DFT results

At the ωB97X-D3(BJ) level, gaseous AuCl(PH3) (name: chloro(phosphine)gold) shows a vibrational zero-point energy of 0.801 eV, a harmonic wavenumber of the lowest-frequency vibration of 96 cm⁻¹ and a highest harmonic frequency of 2529 cm⁻¹.
At the ωB97X-D3(BJ) level, gaseous SiF(OH)3⁺ (doublet, cation of: fluorotrihydroxysilane) shows a vibrational zero-point energy of 1.234 eV, a harmonic wavenumber of the lowest-frequency vibration of 174 cm⁻¹ and a highest harmonic frequency of 3888 cm⁻¹.
At the ωB97X-D3(BJ) level, gaseous InF(OH)2⁻ (doublet, anion of: fluorodihydroxoindium) shows a vibrational zero-point energy of 0.715 eV, a harmonic wavenumber of the lowest-frequency vibration of 111 cm⁻¹ and a highest harmonic frequency of 3870 cm⁻¹.
At the ωB97X-D3(BJ) level, gaseous Hf(CF3)(OMe)3⁻ (doublet, anion of: trimethoxo(trifluoromethyl)hafnium) (remark: the ion is at best metastable) shows a vibrational zero-point energy of 3.673 eV.